Computed values

| formula | symmetry | functional | result |
|---|---|---|---|
| UAuP2 | I4/mmm | HISS | calculated band gap 0.00 eV |
| orthorhombic IrTi3 | Immm, #71 | DFT (PBEsol) | minimum optical phonon frequency ω_min at the Γ point (imaginary modes negative) 148.2 1/cm |